First-principles data

With hybrid DFT (HSE06), we obtain for the Na_Mg-Ti_Mg associate in periclase (magnesium oxide) (charge -1, S = 1, approximately C2v symmetry) a net unpaired spin on all magnesium atoms combined of 0.06 electrons, a net unpaired spin on all sodium atoms combined of 0.00 electrons, a net unpaired spin on all oxygen atoms combined of 0.25 electrons and a net unpaired spin on all titanium atoms combined of 1.68 electrons.